{"formula": "Zr3Rh2PdAl3", "sg": "P-62m", "case": "(10-10) surface, 6.2 Å film", "xc": "MACE-MPA-0 (machine-learned potential)", "surface energy γ [J/m^2]": 1.76}
{"formula": "CoGa2", "sg": "Cmcm", "case": "(001) surface, 6.9 Å film", "xc": "PBEsol", "surface energy γ [J/m^2]": 1.52}
{"formula": "Zr2Ta2Rh", "sg": "I4/mmm", "case": "(101) surface, 13.0 Å film", "xc": "PET-OMAD-S (machine-learned potential)", "surface energy γ [J/m^2]": 2.19}
{"formula": "SrMgZnGa2", "sg": "I-4m2", "case": "(100) surface, 6.5 Å film", "xc": "r2SCAN", "surface energy γ [J/m^2]": 1.01}